According to r2SCAN+rVV10, InSnCl3 (R3c) has a V_zz at the In nucleus of -2.86 ×10²¹ V/m², an In quadrupolar asymmetry parameter η_Q of 0.00, a magnitude of C_Q(In) of 53.4 MHz, an In NQR frequency ν_NQR (highest line) of 8.89 MHz, a V_zz at the Sn nucleus of -12.7 ×10²¹ V/m² and a Sn quadrupolar asymmetry parameter η_Q of 0.00.
According to DFT-r2SCAN, Nb3NiC (Cmcm) has a N(E_F) of 0.71 per eV per atom.
According to r2SCAN + SOC, lanthanum gallium garnet (Ia-3d) has a magnitude of the valence-band spin splitting of 0.00 meV, a linear-in-k valence-band spin-splitting parameter of 0.00 eV Å, a magnitude of the conduction-band spin splitting of 0.00 meV and a conduction band spin splitting parameter α_c of 0.00 eV Å.
At the r2SCAN+rVV10 level, CeBr2F (R3m) shows a local magnetic moment on Ce of 0.95 Bohr magnetons.
According to DFT-r2SCAN, Y3PdPt2 (Cmmm) has a reflectivity for light of wavelength 450 nm of 35 %, a reflectivity for light of wavelength 550 nm of 48 %, a reflectivity for light of wavelength 633 nm of 56 % and a reflectivity for light of wavelength 650 nm of 57 %.
According to DFT-r2SCAN, BaMgPd2In4 (Amm2) has a magnitude of C_Q(Mg) of 6.91 MHz and a Mg NQR frequency ν_NQR (highest line) of 1.94 MHz.
According to DFT-r2SCAN, the 193Ir Mössbauer spectrum of Zr3Ir2PtAl3 (P-62m) has an Ir Mössbauer isomer shift with respect to iridium metal of 1.83 mm/s.
At the r2SCAN+rVV10 level, Y3Te2S2 (C2/m) shows a formation energy per atom of -2.03 eV/atom.